First-principles data

Crystal	Space group	Theory	Volume per atom [Å3/atom]
ZrS3	P2_1/m	r2SCAN+D3(BJ)	20.8
KLuRuH6	F-43m	PBEsol	10.1